[HSE06 + transition-state theory with r2SCAN prefactors] O-vacancy defect in a-In-Ga-Zn-O of metal composition In:Ga:Zn = 10:1:1 (atomic), 177-atom model no. 7 (remark: a learned potential made the glass; not checked against measurements; corrected for the glass's own relaxation): log10 defect diffusivity (cm²/s), 200 °C, EF at conduction band minimum, trapping at q = 0 = -14.3